A Zn atom (bonded to 5 O; 2.78 Å from the defect) at an O vacancy (charge +2; the missing O was bonded to 1 In and 2 Ga; nearest metals Ga at 1.9 Å, Ga at 2.2 Å, In at 2.3 Å, Zn at 2.8 Å and Zn at 2.9 Å) in amorphous-phase InGaZnO4 was studied in HSE06 on r²SCAN geometries (remark: such values missed their lab check; a learned potential made the glass), where its quadrupole coupling C_Q of ⁶⁷Zn equals -17.5 MHz.